Calculations on Cs2NbI4F2 in I4/mmm with r2SCAN+rVV10 yield a theoretical smallest direct band-gap energy E$_g$,dir of 1.60 eV and a theoretical energy gap including spin-orbit interaction of 1.57 eV.
With hybrid DFT (HSE06), we obtain for ZnN$_4$H$_8$Te in P2$_1$ a theoretical smallest direct band-gap energy E$_g$,dir of 4.10 eV, a theoretical energy gap including spin-orbit interaction of 4.00 eV and a theoretical minimum direct band gap with spin-orbit coupling of 4.03 eV.